{"formula": "RhPb on β-Ga2O3(100)", "xc": "r²SCAN with HSE06 band edges", "remark": "this method failed its lab check", "electron barrier [eV]": 0.37, "hole barrier [eV]": 3.82}
{"formula": "tetragonal titanium aluminide (110)/orthorhombic lead zirconate (100) interface", "xc": "r²SCAN+rVV10", "remark": "this method failed a lab check: work of separation", "work of separation [J/m²]": 1.25}
{"formula": "I-42d MgGeAs2(110) on I-42d AgAlSe2(110), fit 2", "xc": "r²SCAN+rVV10 with dielectric-dependent hybrid r²SCAN band edges", "remark": "this method missed its lab check", "valence offset (film less substrate) [eV]": 0.89, "conduction offset (film less substrate) [eV]": -0.21}
{"formula": "AlSb0.6875As0.3125–GaSb0.875As0.125 heterointerface, coherently strained to (001)-oriented GaSb", "xc": "HSE06 with spin–orbit coupling", "electron barrier from the first layer into the second [eV]": -0.423, "hole barrier from the first layer into the second [eV]": -0.507, "computed first layer's gap [eV]": 1.368, "computed second layer's gap [eV]": 0.438}
{"formula": "In0.125Al0.875As0.0625P0.9375–In0.0625Ga0.9375P0.6875Sb0.3125 heterointerface, coherently strained to (001)-oriented GaAs", "xc": "HSE06 with spin–orbit coupling", "electron barrier from the first layer into the second [eV]": 0.584, "hole barrier from the first layer into the second [eV]": -1.051, "computed first layer's gap [eV]": 1.947, "computed second layer's gap [eV]": 1.480}
{"formula": "CaAg/germanium(111) Schottky contact", "xc": "r²SCAN with HSE06 band edges", "remark": "this method failed its lab check", "electron barrier [eV]": 0.50, "hole barrier [eV]": 0.15}
{"formula": "BL CdPb2O2Cl2", "xc": "r²SCAN+rVV10", "remark": "this method failed a lab check: normal stiffness", "normal stiffness [GPa/nm]": 69.3}
{"formula": "BL BiOBr", "xc": "r²SCAN+rVV10", "remark": "this method failed a lab check: normal stiffness", "normal stiffness [GPa/nm]": 40.4}
{"formula": "diamond-type carbon(111) with a rhodium(111) overlayer", "xc": "r²SCAN+rVV10", "spacing [Å]": 1.93}
{"formula": "silica/silicon(111) interface, slab 1 of 3", "xc": "r²SCAN+rVV10", "remark": "an idealized interface; not checked against measurements", "inverse interface capacitance with relaxed ions [m²/F]": 5.1, "added equivalent oxide thickness with relaxed ions [Å]": 1.8}
{"formula": "Ge_Si at the ZrSi(001)/Si(111) interface", "case": "1.95×10¹⁴ per cm²", "xc": "DFT (r2SCAN)", "remark": "an idealized interface; this method failed its lab check", "shift of the electron barrier (doped less clean) [eV]": -0.01}
{"formula": "orthorhombic copper monotelluride (001)/c-BN(110) interface", "xc": "r²SCAN+rVV10 with HSE06 band edges", "remark": "this method failed a lab check: a barrier's change between two metals on one substrate", "electron barrier [eV]": 2.69, "hole barrier [eV]": 3.11}